Simulation summary

Within HSE06, Sc₂InAl₃N₆ in P3̄m1 (+1.6% biaxial strain in the (0001) plane, other dimensions held) is found to have a calculated band gap of 2.4 eV.
Within HISS, KGaGeS₄ in I4̄ is found to have a calculated band gap of 4.7 eV.